Calculated properties

We ran r2SCAN meta-GGA on Hf$_{5}$Sn$_{3}$ (P6$_{3}$/mcm) and found that its ε$_{2}$ at 0.5 eV excluding the intraband (Drude) term is 46, its ε$_{2}$ at 0.75 eV excluding the intraband (Drude) term is 35, its ε$_{2}$ at 1 eV excluding the intraband (Drude) term is 22, its ε$_{2}$ at 1.25 eV excluding the intraband (Drude) term is 21, its ε$_{2}$ at 1.5 eV excluding the intraband (Drude) term is 21 and its ε$_{2}$ at 2 eV excluding the intraband (Drude) term is 28.
When Pd7Al3 (C2/m) is calculated with r2SCAN meta-GGA, the elastic stiffness constant C$_{11}$ is 252 GPa, the elastic stiffness constant C$_{12}$ is 157 GPa, the elastic stiffness constant C$_{13}$ is 120 GPa, the elastic stiffness constant C$_{22}$ is 253 GPa, the elastic stiffness constant C$_{23}$ is 130 GPa and the elastic stiffness constant C$_{33}$ is 256 GPa.
When AgPt$_{4}$Te$_{8}$ (F$\bar{4}$3m) is calculated with r2SCAN+rVV10, the elastic stiffness constant C$_{11}$ is 77.1 GPa, the elastic stiffness constant C$_{12}$ is 49.0 GPa and the elastic stiffness constant C$_{44}$ is 27.7 GPa.
We ran r2SCAN meta-GGA on Sc4Sb3As (Cmmm) and found that its orbital-resolved DOS at E$_{F}$ for Sc 3d (eV⁻¹ per Sc atom) is 0.19, its orbital-resolved DOS at E$_{F}$ for Sb 5s (eV⁻¹ per Sb atom) is 0.001, its orbital-resolved DOS at E$_{F}$ for Sb 5p (eV⁻¹ per Sb atom) is 0.094, its orbital-resolved DOS at E$_{F}$ for As 4s (eV⁻¹ per As atom) is 0.00 and its orbital-resolved DOS at E$_{F}$ for As 4p (eV⁻¹ per As atom) is 0.062.
When Na$_{2}$NiCl$_{2}$F$_{2}$ (C2/m) is calculated with HSE06 hybrid DFT, the computed energy gap is 4.67 eV.
We ran r2SCAN+rVV10 shifted to the HSE06 gap on C$_{13}$H$_{9}$N$_{3}$O$_{4}$Se (P$\bar{1}$) and found that its optical absorption edge at 1 μm⁻¹ (direct transitions only) is 3.16 eV, its computed absorption onset energy minus bandgap is 0.08 eV, its optical absorption edge at 10 μm⁻¹ (direct transitions only) is 3.39 eV, its direct-transition absorption coefficient α(589 nm) is 0.00 per μm and its ideal solar cell efficiency for a 0.5 μm thick absorber with direct absorption only is 3.0 %.
We ran r2SCAN+rVV10 on C$_{2}$H$_{6}$NaO$_{3}$PSe (P2$_{1}$/c) and found that its computed smallest direct band-gap energy E$_{g}$,dir is 4.27 eV.
We ran r2SCAN meta-GGA on Hf$_{3}$Mo$_{2}$Pd (Cmmm) and found that its heat of formation is -0.28 eV atom⁻¹.